Calculated properties

In the lab, CaCrO3 (Pnma) shows a Néel temperature of 90 K (orthorhombic perovskite, approximate).
Q: What does r2SCAN+U give for perovskite CaCrO3?
A: The AFM–PM transition temperature T_N is 80 K, the magnetic transition temperature from mean-field theory (MFT) is 132 K, the Weiss temperature is -45 K, the energy width of the spin-wave spectrum is 38 meV, the maximum magnon velocity v_max is 16 km s⁻¹ and the spin-wave velocity along the slowest direction is 5.9 km s⁻¹.

Task: estimate the r2SCAN result for the 237Np Mössbauer spectrum of NpAgSb2 (P4/nmm).
Answer: δ(Np) relative to NpAl2 26 mm/s